Simulation summary

* monoclinic K2GeTe4 (space group P21/c, #14): r2SCAN+rVV10 K0 15 GPa
* tetragonal ScFeGa5 intermetallic (space group P4/mmm, #123): r2SCAN K0 92 GPa
* orthorhombic LaIr2Ga3 intermetallic (space group Cmcm, #63): r2SCAN K0 135 GPa
* orthorhombic rubidium tin oxide (Rb2Sn3O7) (space group Pnma, #62): r2SCAN+rVV10 K0 99 GPa
* tetragonal Sr7PbMn4Sb4O24 (space group I-4, #82): r2SCAN K0 151 GPa
* tetragonal silver bismuth copper selenide (Ag2BiCuSe4) (space group I-42m, #121): r2SCAN+rVV10 K0 58 GPa
* PtGe2 (space group Fm-3m): r2SCAN K0 130 GPa
* ZnInAsTe (space group Pmn21): r2SCAN+rVV10 K0 55 GPa
* orthorhombic hafnium zirconium nitride (Hf5Zr3N2) (space group Ibam, #72): r2SCAN K0 133 GPa
* orthorhombic strontium orthoplumbate (space group Pbam, #55): r2SCAN K0 104 GPa
* orthorhombic cesium selenide (Cs2Se2) (space group Immm, #71): r2SCAN+rVV10 K0 13 GPa
* LiAcBi (space group P4/nmm): r2SCAN+rVV10 K0 41 GPa
* orthorhombic magnesium mercury telluride (Mg2HgTe3) (space group Cmc21, #36): r2SCAN K0 38 GPa
* perovskite strontium tantalum oxynitride (space group I4/mcm, #140): r2SCAN K0 196 GPa
* monoclinic Sc4Te3S2 (space group C2/m, #12): r2SCAN K0 53 GPa
* rhombohedral Sb4Te2S (space group R-3m, #166): r2SCAN+D4 K0 28 GPa
* delafossite LaCuO2 (space group R-3m): r2SCAN K0 108 GPa; vs experiment: bulk modulus 154 GPa (delafossite, powder, 298 K, 3rd-order Birch-Murnaghan fit, high-pressure XRD)
* trigonal lutetium gallium vanadium oxide (LuGa8V7O24) (space group P-3m1, #164): r2SCAN+U K0 213 GPa
* monoclinic MgNi4O5(O2)2 (space group P2/c, #13): r2SCAN K0 82 GPa
* monoclinic Bi2SbS4Br (space group C2/m, #12): r2SCAN+rVV10 K0 50 GPa
* monoclinic tungsten rhodium germanide (W23Rh48Ge) (space group Pm, #6): r2SCAN K0 306 GPa
* orthorhombic SrLaCu4 intermetallic (space group Immm, #71): r2SCAN K0 61 GPa
* Gd2GeO5 (space group P21/c): r2SCAN K0 114 GPa
* cubic barium iron uranium oxide (Ba2FeUO6) (space group Fm-3m, #225): r2SCAN+U K0 146 GPa